Calculations on LaCaAsTe (space group R3m, No. 160) with r2SCAN+D3(BJ) yield a ΔH_f of -1.85 eV per atom. With SevenNet-l3i5 (machine-learned potential), we obtain for Zn₆AuCa₂ (space group P-3m1, No. 164) a ΔH_f of -0.33 eV per atom.